formula  space group  system  method  result
hexagonal La3NiAlS7  P6_3, no. 173  neutral vacancy on the nickel sublattice (V_Ni), Ni-rich  r2SCAN  unrelaxed formation energy 2.99 eV; change of net moment 0.0 μB
monoclinic Dy2CuB8O16  P2_1/c, no. 14  neutral vacancy on the boron sublattice (V_B), 4e site (0.13, 0.69, 0.12), under B-rich conditions  r2SCAN  unrelaxed formation energy 11.01 eV; change of net moment without 4f moments 1 μB
ZnAlPS  R3m  neutral S vacancy, S-rich  r2SCAN  unrelaxed formation energy 4.62 eV; change of net moment 0.0 μB
weberite-type Y3TaO7  C222_1, no. 20  neutral vacancy on the yttrium sublattice (V_Y), 8c position, (x, y, z) = (0.23, 0.27, 0.26), yttrium-rich environment  r2SCAN  unrelaxed formation energy 15.83 eV; change of net moment 1 μB
tetragonal Mg14CdZnO16  P4/mmm, no. 123  neutral vacancy on the oxygen sublattice (V_O), Wyckoff position 1a at (0, 0, 0), O-rich limit  r2SCAN  unrelaxed formation energy 5.55 eV; change of net moment 0.0 μB
orthorhombic La3Rh4Ge4  Immm, no. 71  neutral vacancy on the rhodium sublattice (V_Rh), Wyckoff 4j, x = 0.5, y = 0, z = 0.1, rhodium-rich growth  r2SCAN  unrelaxed formation energy 1.46 eV; change of net moment 0.0 μB
L12 Ni3Sn  -  neutral vacancy on the tin sublattice (V_Sn), Sn-rich  r2SCAN  unrelaxed formation energy 3.49 eV
tetragonal Mg2B25  P-4n2, no. 118  neutral vacancy on the magnesium sublattice (V_Mg), 2c position, (x, y, z) = (0, 0.5, 0.25), magnesium-rich environment  r2SCAN  unrelaxed formation energy 3.09 eV; change of net moment -1.7 μB
brownmillerite Sr2ScGaO5  -  neutral vacancy on the scandium sublattice (V_Sc), Sc-rich  r2SCAN  unrelaxed formation energy 14.96 eV; change of net moment 1 μB
Ni3P  I-4  neutral P vacancy, P-rich  r2SCAN  unrelaxed formation energy 3.37 eV; change of net moment 0.0 μB
cubic Cu6ZnO8  Fm-3m, no. 225  neutral vacancy on the oxygen sublattice (V_O), O-rich  r2SCAN  unrelaxed formation energy 2.54 eV; change of net moment -0.7 μB
ErPdSn  P-62m  neutral Er vacancy, Er-rich  r2SCAN  unrelaxed formation energy 3.64 eV; change of net moment without 4f moments 0.0 μB
HfV2O7  Pa-3  neutral O vacancy, site 24d at 0.06 0.7 0.41, O-rich  r2SCAN  unrelaxed formation energy 5.88 eV; change of net moment 2 μB
tetragonal PbSnTe2  P4/mmm, no. 123  neutral vacancy on the tellurium sublattice (V_Te), 1b site (0, 0, 0.5), under Te-rich conditions  r2SCAN+rVV10  unrelaxed formation energy 2.59 eV; change of net moment 0.0 μB
tetragonal Mg2CrRh5B2  P4/mbm, no. 127  neutral vacancy on the boron sublattice (V_B), B-rich  r2SCAN  unrelaxed formation energy 1.87 eV; change of net moment 0.3 μB
Sr2Si5N8  Pmn21  neutral N vacancy, site 4b at 0.25 0.09 0.7, N-rich  r2SCAN  unrelaxed formation energy 4.98 eV; change of net moment 1 μB